Calculated properties

Task: estimate the LAK result for CsRbAg₆Te₂S₂ (space group #8) (remark: doubtful: it includes the strain energy of another functional's geometry).
Answer: formation energy -0.54 eV per atom

Task: estimate the r2SCAN result for a Mo atom occupying a Cu lattice site (Mo_Cu) in stannite Cu₂ZnGeS₄ (1-in-10 replacement).
Answer: substitution energy 2.70 eV

Task: estimate the HSE06@PBE result for a (112̄0)-oriented surface of PbCdSTe (space group #160) (t_film = 4.2 Å).
Answer: calculated band gap 2.40 eV

Q: What does PBEsol give for a Zr atom occupying a Se lattice site (Zr_Se) in SrSeO₃ (space group #62) (1-in-8 replacement)?
A: The substitution energy is -5.03 eV.